## clean (0001) surface of ruthenium in comparison with amorphous HfO2 bearing 6.7 OH per square nanometer, initial uptake of tricarbonyl(trimethylenemethane)ruthenium after the inhibitor (dimethylamino)trimethylsilane (100 Pa; a full layer wherever it stays), 10 Pa precursor partial pressure
transition-state theory on r2SCAN+rVV10 (no better than guessing on published processes) results
remark: this method missed its lab check on sticking probabilities; first steps on ideal surfaces, not a film's selectivity; one patch of a glass that a learned potential made; the limits are for a further step that takes 1 s or no time; this approach missed its lab check on selectivity; uptake on HfO2 is rough; uptake on Ru(0001) is rough
lower limit of log10 of the uptake rate on Ru(0001) over that on HfO2 (150 °C): 9.5
lower limit of log10 of the uptake rate on Ru(0001) over that on HfO2 (250 °C): 7.7
upper limit of log10 of the uptake rate on Ru(0001) over that on HfO2 (150 °C): 10.8
upper limit of log10 of the uptake rate on Ru(0001) over that on HfO2 (250 °C): 11.2